monoclinic ZrO2 [P21/c], Cl on O's site next to interstitial F, charge -1, spin 1/2, on the O site with 3 Zr at a mean 2.09 Å, about C1 symmetry, nucleus: Zr with 6 O at 2.12 to 2.30 Å and 1 Cl at 2.48 Å, with the most spin
functional: DFT-HSE06
remark: hardly checked against measurements for such a metal; the orbital term is left out, and may be large; the isotropic part lacks core polarization
axial ⁹¹Zr hyperfine coupling b (A∥ = a + 2b): 11.7 MHz

hafnium zirconate [Pc], pair made of Hf-site Y and H in an interstitial position (Y_Hf–H_i), polar orthorhombic phase, Hf and Zr in alternate (001) planes, charge +1, spin 1/2, about C1 symmetry, nucleus: Zr with 7 O at 2.06 to 2.24 Å, 2.16 Å from the atom with the most spin
functional: DFT-HSE06
remark: the isotropic part lacks core polarization
axial ⁹¹Zr hyperfine coupling b (A∥ = a + 2b): -0.62 MHz